formula & case & functional & remark & transition level above valence band of GaN (+2/0) [eV] \\
\hline
N vacancy plus F close to the interface between Si3N4 and a polar face of GaN & depth 1.5 Å in a-Si3N4 from interface 1 with the Ga face (0001) of GaN & HSE06 & one site in one model; the defect moves or rebonds away from this site; this method missed its lab check & 1.54 \\